Computed values

Crystal & System & Functional & Remark & off-center displacement of Ir (charge state +6) [angstrom] \\
\hline
tetragonal zirconia & Ir atom occupying a Zr lattice site (Ir_Zr) & DD-RSH-CAM & this charge state isn't settled & 0.31 \\